When a Sb-for-Pb substitution in Mg2PbMnO6 (space group R3) (1 of 4 replaced) is calculated with PBEsol+DMFT, the largest long-lived d-shell local moment in the paramagnetic state is 3.262 μB and the highest instantaneous on-site magnetic moment of the d electrons is 3.439 μB.